| crystal | space group | functional | result | lab value |
|---|---|---|---|---|
| ScSiTe | No. 164 | r2SCAN+D4 | crystal density 4.56 g/cm³; E_hull (compound itself excluded from the hull) 231 meV atom⁻¹; DOS at the Fermi level 0.21 per eV per atom | - |
| Hg3Au2Te4 | I-42m | r2SCAN+rVV10 | crystal density 8.24 g/cm³; E_hull (compound itself excluded from the hull) 91 meV atom⁻¹; E_coh 2.24 eV per atom; DOS at the Fermi level 0.00 per eV per atom | - |
| Li3Ti3Ta2Co5Ge5 | C2 | r2SCAN+rVV10 | crystal density 8.39 g/cm³; E_hull (compound itself excluded from the hull) 4 meV atom⁻¹; E_coh 5.03 eV per atom | - |
| BaIr₂Sn₂ | No. 14 | r²SCAN | crystal density 9.85 g/cm³; E_coh 5.04 eV per atom; DOS at the Fermi level 0.417 per eV per atom | - |
| Ca₃LaInO₄ | No. 107 | r²SCAN | crystal density 4.99 g/cm³; E_hull (compound itself excluded from the hull) 140 meV atom⁻¹; E_coh 5.44 eV per atom; DOS at the Fermi level 0.09 per eV per atom | - |
| FePd₂Be₁₅ | No. 156 | PBEsol | crystal density 4.37 g/cm³; E_hull (compound itself excluded from the hull) 15 meV atom⁻¹; DOS at the Fermi level 0.28 per eV per atom | - |
| TiVAl₄B₁₂ | No. 183 | r²SCAN | crystal density 3.73 g/cm³; E_hull (compound itself excluded from the hull) 29 meV atom⁻¹; E_coh 5.76 eV per atom; DOS at the Fermi level 0.21 per eV per atom | - |
| Co₂Ni₅Si₁₄ | No. 12 | r²SCAN | crystal density 5.00 g/cm³; E_hull (compound itself excluded from the hull) 0 meV atom⁻¹; E_coh 5.08 eV per atom; DOS at the Fermi level 0.11 per eV per atom | - |
| H12B3P2N | Amm2 | r2SCAN+rVV10 | crystal density 1.26 g/cm³; E_hull (compound itself excluded from the hull) 35 meV atom⁻¹; E_coh 3.50 eV per atom | - |
| CsW2O6 | Fd-3m | r2SCAN+rVV10 | crystal density 7.25 g/cm³; E_hull (compound itself excluded from the hull) 27 meV atom⁻¹; E_coh 6.23 eV per atom; DOS at the Fermi level 0.50 per eV per atom | - |
| TlCuO | No. 142 | r2SCAN+U | crystal density 8.48 g/cm³ | - |
| Zn2TeS | I-42d | r²SCAN | crystal density 5.09 g/cm³; E_hull (compound itself excluded from the hull) 39 meV atom⁻¹; E_coh 2.78 eV per atom | - |
| Te₈S | No. 5 | r²SCAN | crystal density 5.50 g/cm³; E_hull (compound itself excluded from the hull) 11 meV atom⁻¹; E_coh 2.33 eV per atom | - |
| Ba2Si5N8 | Pmn21 | r²SCAN | crystal density 4.63 g/cm³; E_hull (compound itself excluded from the hull) -18 meV atom⁻¹; E_coh 5.75 eV per atom | - |
| tetragonal PbTiO3 | P4mm | r²SCAN | crystal density 7.60 g/cm³; E_hull (compound itself excluded from the hull) -27 meV atom⁻¹; E_coh 5.75 eV per atom | density 7.82 g/cm³ (macedonite, tetragonal, natural mineral) |
| Al2O3 | Pna21 | r²SCAN | crystal density 3.77 g/cm³; E_hull (compound itself excluded from the hull) 25 meV atom⁻¹; E_coh 6.42 eV per atom | density 3.72 g/cm³ (κ); Al2O3 (phase not stated): cohesive energy 734.05 kcal/mol, or 6.3663 eV per atom (enthalpy of atomisation at 298.15 K) |